First-principles data

SnCo2Hf4Sb in P-1 by HSEsol (remark: doubtful: it includes the strain energy of another functional's geometry) -> Hf2CoSn–Hf2CoSb mixing energy (P21/m endmembers as reference) 1.369 meV atom⁻¹